Within DFT-r2SCAN, La2AsN in P4/mmm is found to have a length of lattice vector a of 4.113 Å, a c of 5.837 Å, a theoretical density of 6.168 g/cm³, a nearest-neighbor distance averaged over all atoms of 2.908 Å, a d_min(La–first shell) of 2.908 Å and a maximum distance from La to its first-shell neighbors of 2.919 Å.
Ir₃Al₅Rh in Imm2 (lattice parameters set to RhCo₅Ir₃ values) was studied in DFT-PBEsol, where its DOS within ~0.2 eV of EF equals 0.370 states/eV per atom.
Within DFT-PBEsol, InFeO₄ in P2₁/c is found to have a magnetization M of 0.50 μB/atom.
Within evGW0@PBEsol, monosilane in C2/c is found to have a calculated band gap of 9.29 eV.
Within N12, AlRuNbMg in F4̄3m is found to have a bulk modulus of 156 GPa.
Within PET-OMat-S (machine-learned potential), PtCoSe₄ in C2/m (remark: doubtful: it includes the strain energy of another functional's geometry) is found to have an energy difference ΔE with respect to the P2/m ordered configuration of 0.820 meV per atom.
Within PET-MAD-S 1.6 (machine-learned potential), Cd₂Ba₂AsSbF₂ in P4mm (lattice parameters set to Ba₂Zn₂AsSbF₂ values) is found to have a stiffness matrix element C44 of 39.85 GPa, a VRH Poisson's ratio of 0.292, a polycrystalline longitudinal sound velocity of 3.971 km s⁻¹, a transverse elastic wave velocity in the polycrystal of 2.153 km s⁻¹ and a Debye temperature derived from elastic moduli of 252.3 K.
NaAg3HfTe4 in P-43m (+1.6% uniaxial strain along [001]) was studied in SevenNet-0 (machine-learned potential), where its V/N equals 33.4 Å³ per atom.
In the lab, unstrained NaCl (halite, Fm-3m) shows a static permittivity of 5.9 (at 1 MHz). rock-salt NaCl in Fm-3m (+0.75% biaxial strain in the (110) plane) was studied in DFT-PBEsol, where its static dielectric constant ε0 equals 6.2.
Within DFT-r2SCAN, CoFeBaP₂O₈ in R3 is found to have an electron band mass of 3.84 m0.
Within DFT-r2SCAN, Sn₅Se₄ in I4/m is found to have a formation enthalpy of -0.17 eV atom⁻¹.
Within PET-OMat-S (machine-learned potential), Hf5Ge3 in P63/mcm (-1.5% biaxial strain in the (0001) plane, other dimensions held) is found to have a ΔE vs. the undeformed cell of 9.633 meV per atom and a mean biaxial stress (tension positive) of -5.589 GPa.